Q: What does r2SCAN+U give for V₂O(PO₄) (space group I4₁/amd, No. 141)?
A: The bulk modulus is 175 GPa.